| Crystal | Space group | System | Method | Remark | Result |
|---|---|---|---|---|---|
| TaNbCo4Al2 | P4/mmm | - | GGA-PBEsol | doubtful | spin polarisation near the Fermi level 25.96 % |
| CaRhCoP2 | I-4m2 | +1.5% biaxial strain in the (100) plane, other dimensions held | BLYP | - | spin polarisation near the Fermi level 19.38 %; maximum spin magnetic moment on a single atom 0.558 μB |
| MnSr₃O | Pm3̄m | - | vdW-DF2 | doubtful | spin polarisation near the Fermi level -46.71 % |
| VAg₂Cl₅Br | I4mm | - | r²SCAN | - | spin polarisation near the Fermi level 82.99 %; maximum spin magnetic moment on a single atom 1.416 μB |
| Au₃Co | Pm3̄m | at the lattice parameters of CoPt₃ | MN15-L | doubtful | spin polarisation near the Fermi level -53.58 % |
| VCa₆SO₇ | F4̄3m | - | MS-PBEl | - | spin polarisation near the Fermi level 100 %; maximum spin magnetic moment on a single atom 1.046 μB |
| Pt₂V₂Se₅Te₃ | P3m1 | - | rVV10 | - | spin polarisation near the Fermi level 61.44 %; shear modulus (VRH average) 17.24 GPa; VRH Young's modulus 45.83 GPa; C11 95.19 GPa; C12 51.78 GPa; C13 30.53 GPa |
| PuPt2 | Fd-3m | - | HISS | - | spin polarisation near the Fermi level 64.98 %; maximum spin magnetic moment on a single atom 5.024 μB |